Simulation summary

formula	case	theory	remark	result
gaseous titanium tetraiodide (TiI4)	I atom (bonded to Ti; one of 4 alike), isolated molecule	HSE06 ΔSCF on r2SCAN+rVV10 geometries	-	I 3d5/2 binding energy (referenced to the vacuum level, calibrated to one measured line) 626.20 eV; I 3d5/2 BE shift (reference: I attached to H in HI vapor) -1.36 eV
adsorbate-free W (110) facet	I atom (bonded to 3 W of the surface) of reacted EtI (split into C2H5 (on W) and I (on W)), surface coverage 0.88 nm⁻²	PBEsol ΔSCF on r2SCAN+rVV10 geometries	its lab check passed, but had no case like this; other products may be lower	I 3d5/2 core-electron binding energy (CEBE) from EF on a scale anchored to one measured line 620.26 eV
amorphous SiO2 with 4.1 Si-CH3 per nm²	I atom (in HfI3; bonded to Hf; one of 3 alike) of reacted HfI4 (split into HfI3 (on O) and I (on Si)), coverage 0.69 per nm²	r2SCAN ΔSCF on r2SCAN+rVV10 geometries	its lab check passed, but had no case like this; one small patch, and a learned potential made the glass; other products may be lower	I 3d5/2 core-level binding energy (CLBE, from the surface's pre-adsorption vacuum level, aligned to one measured peak) 625.05 eV
0.25 ML O(hcp)/Ru(0001)-(2×2)	I atom (bonded to Hf, and to 3 Ru of the surface; one of 2 alike) of intact adsorbed HfI4, surface coverage 0.99 nm⁻²	RPBE ΔSCF on r2SCAN+rVV10 geometries	its lab check passed, but had no case like this; partly dissociated, with a bond stretched by over 18%; a bond of the surface opens	I 3d5/2 core-electron binding energy (CEBE) from EF on a scale anchored to one measured line 620.08 eV
bare Mo(110)	I atom (bonded to 3 Mo of the surface) of reacted EtI (split into C2H5 (on Mo) and I (on Mo)), coverage 0.89 per nm²	r2SCAN ΔSCF on r2SCAN+rVV10 geometries	its lab check passed, but had no case like this; other products may be lower	I 3d5/2 core-electron binding energy (CEBE) from EF on a scale anchored to one measured line 620.16 eV
amorphous Al2O3 with 7.2 OH per nm²	I atom (bonded to Si; accepting an H bond from O) of intact adsorbed SiH2I2, coverage 0.90 per nm²	r2SCAN ΔSCF on r2SCAN+rVV10 geometries	its lab check passed, but had no case like this; one small patch, and a learned potential made the glass; the surface is metastable, as it has a lower form; partly dissociated, with a bond stretched by over 18%; a bond of the surface opens	I 3d5/2 core-level binding energy (CLBE, from the surface's pre-adsorption vacuum level, aligned to one measured peak) 625.45 eV
bare amorphous InGaZnO4	I atom (bonded to Si, and to In of the surface) of intact adsorbed SiH2I2, coverage 0.86 per nm²	r2SCAN ΔSCF on r2SCAN+rVV10 geometries	its lab check passed, but had no case like this; one small patch, and a learned potential made the glass; at best metastable, as a reacted form is lower	I 3d5/2 core-level binding energy (CLBE, from the surface's pre-adsorption vacuum level, aligned to one measured peak) 626.27 eV
β-Si3N4(0001) with 6.0 NH2 and 6.0 NH per nm²	I atom (in H7HfIN3Si; bonded to Si) of the adsorbed product of the step Hf-N-H* + SiH2I2 → Hf-N-SiH2I* + HI (earlier: HfCl4 binds at N-H and loses Cl as HCl, then NH3 replaces the grafted group's Cl with NH2, releasing HCl (three times)), coverage 0.67 per nm²	HSE06 ΔSCF on r2SCAN+rVV10 geometries	its lab check passed, but had no case like this; the product may have lower forms	I 3d5/2 core-level binding energy (CLBE, from the surface's pre-adsorption vacuum level, aligned to one measured peak) 623.95 eV